Computed values

Formula & Symmetry & Case & Theory & Remark & Result \\
\hline
Sc$_3$Au$_2$Al$_3$Zn & Cm, no. 8 & - & r2SCAN+SOC & doubtful: the cell and its end members may not have kept one structure & formation energy referenced to the C2/m phases of Sc$_3$Au$_2$Zn$_4$ and Sc$_3$Au$_2$Al$_4$ -15.45 meV/atom \\
Y3Ni8Ga & Cm & neutral Y vacancy (next to 3 Ga, 12 Ni and 1 Y), 36-atom cell & GGA-PBEsol & - & average DOS within approximately ±0.4 eV of the Fermi level 0.807 states/eV per atom \\
KH$_3$O$_2$ & P2$_1$/c, no. 14 & neutral oxygen vacancy (3-fold site), supercell size: 24 atoms & HSE & - & mean radial displacement of the defect's first coordination shell (positive outward) -1.112 Å; maximum change in position of a host atom 1.122 Å \\
MgTi2Rh3 & P4/mmm & - & LDA & - & average DOS within approximately ±0.4 eV of the Fermi level 0.791 states/eV per atom \\